DFT results

compound	case	theory	net spin on the atom (in its Voronoi cell) [electrons]
silicon-I	interstitial O atom neighboring a substitutional Au dopant, charge 0, spin 1/2, about Cs symmetry, nucleus: Si with 4 Si at 2.36 Å, 3.83 Å from the atom with the most spin, mean of 2 alike	PBEsol on HSE06 geometries	0.033